Simulation summary

With DFT (r2SCAN), we obtain for Co4Ti4Si7 [I4/mmm, #139] an electrons per atom (filled shells, Ti 3d) of 3.0, a band centre from the Fermi level (filled shells, Ti 3d) of -2.13 eV, an electrons per atom (filled shells, Co 3d) of 8.1, a band centre from the Fermi level (filled shells, Co 3d) of -2.42 eV, an electrons per atom (filled shells, Si 3p) of 2.9 and a band centre from the Fermi level (filled shells, Si 3p) of -4.36 eV.
With DFT (r2SCAN), we obtain for PdNi2MnN [P4/mmm, #123] an electrons per atom (filled shells, N 2p) of 4.4 and a band centre from the Fermi level (filled shells, N 2p) of -6.12 eV.